Simulation summary

Crystal  Case  Method  Remark  Result
the gas-phase protolysis WH2Cp2 + H2O2 → WH(OOH)Cp2 + H2  -  transition-state theory with Eckart tunneling on ωB97M-V//ωB97X-D3(BJ)  this method missed its lab check on rates  log10 of the rate constant in cm³ molecule⁻¹ s⁻¹ (100 °C, high-pressure limit) -42.1; log10 of the rate constant in cm³ molecule⁻¹ s⁻¹ (200 °C, high-pressure limit) -36.1; log10 of the rate constant in cm³ molecule⁻¹ s⁻¹ (300 °C, high-pressure limit) -32.1; log10 of the rate constant in cm³ molecule⁻¹ s⁻¹ (400 °C, high-pressure limit) -29.3
Tb-substituted polar orthorhombic ZrO$_2$ with Tb on 12.5% of cation sites and 3.12% of the O sites vacant to compensate it  stress-free, one quasi-random Zr28Tb4O62 cell  r2SCAN+rVV10  a more distorted form of the stress-free polar phase is lower  volume per cation site 34.86 Å³; mean polar displacement of the anions from their fluorite sites 0.241 Å